First-principles data

According to LAK on r²SCAN geometries, a Zn atom (neighbours O at 1.94, 2.00, 2.04 and 2.14 Å; H at 1.66 Å; nearest metal Ga at 2.80 Å; 1.66 Å from the defect) at interstitial H (charge 0; as H on metal; nearest metals Zn at 1.7 Å, Ga at 2.2 Å, Ga at 2.7 Å, In at 2.9 Å and Zn at 3.2 Å) in amorphous InGaZnO4 (cooled at 3 K/ps) (remark: a learned potential made the glass; this form is never the stable one in HSE06) has a s contribution to the local spin moment in the PAW sphere of -0.009 electrons, an α minus β p-electron population in the atom's PAW sphere of 0.013 electrons and a d component of the site-projected spin magnetisation (PAW sphere) of 0.088 electrons.